First-principles data

Task: estimate the r2SCAN result for SrCa3Cd2 (space group #191).
Answer: contrast of the reflectance between polarisations at 350 nm 12 points